{"compound": "AgBPt2", "space_group": "R-3m, No. 166", "method": "r²SCAN", "Im ε_inter at ħω = 3 eV": 10, "Im ε_inter at ħω = 5 eV": 7.4}
{"compound": "Ag5Ba2LuS6", "space_group": "C2/m, No. 12", "method": "r2SCAN+SOC", "band gap E_g including spin-orbit coupling (r2SCAN) [eV]": 1.68}